First-principles data

An O atom (bonded to 1 In, 2 Ga and 2 Zn; 3.25 Å from the defect) at interstitial H (charge +1; as a hydroxyl; nearest metals Zn at 2.3 Å, In at 2.5 Å, Zn at 2.6 Å, Ga at 2.6 Å and Zn at 2.8 Å) in amorphous InGaZnO4 was studied in DFT-r2SCAN (remark: not checked against measurements; a learned potential made the glass; without the cell's charged background, about 0.2 eV higher per unit of positive charge; with the core hole its sign may differ), where its O 1s binding energy shift in the initial-state approximation, relative to the O mean in the pristine film equals -0.15 eV and its O 1s binding energy shift in the initial-state approximation, relative to the same atom without the defect equals -0.06 eV.